Calculated properties

We ran rev-vdW-DF2 on BCl3 adsorbed on clean tetragonal W2N(001) (β-Mo2N type) (molecular adsorption, coverage 0.68 nm⁻²) (remark: the surface is metastable, as it has a lower form) and found that its length of the shortest adsorbate-to-surface B-W bond is 2.29 angstrom.